Calculated properties

With r²SCAN+rVV10, we obtain for an isolated sheet of monoclinic HfPt2S6 (No. 12) (thickness of 2 layers) an E_vac − E_CBM of 4.95 eV.
Calculations on monoclinic HfTiN2Cl2 (No. 11) with HSE06 hybrid DFT yield a theoretical smallest direct gap of 2.143 eV.
With r2SCAN meta-GGA, we obtain for orthorhombic NiCu2 (010) (No. 71) (14.1 Å thick) a D(E) averaged from about 0.2 eV below to about 0.2 eV above E_F of 0.687 states/eV per atom.
Calculations on a neutral Sb vacancy in SrPtSb (P-6m2) (under +0.75% of biaxial strain in the (0001) plane (on the ordered crystal's own axes), 24-atom cell, from the pure elements) with r2SCAN meta-GGA yield a formation enthalpy of 3.14 eV.